First-principles data

Task: estimate the PBE+D3(BJ) result for VOF3 [P21/c] (biaxial ε∥ = +1.5%, (010) plane).
Answer: maximum distance from V to its first-shell neighbors 1.887 Å and out-of-plane strain normal to (010) -0.920 %